DFT results

1. TaRhIrAl (I-4m2, No. 119): r²SCAN (remark: metallic, and in good metals electrons carry most of the heat) PBEsol Wiedemann-Franz electronic thermal conductivity κ_el at 300 K 24 W m⁻¹ K⁻¹, B/G 2.57, v_l 5.27 km/s, sound velocity v_T (shear mode) 2.67 km/s, average acoustic velocity 2.99 km/s, T_Debye 362 K, minimum lattice thermal conductivity 0.98 W m⁻¹ K⁻¹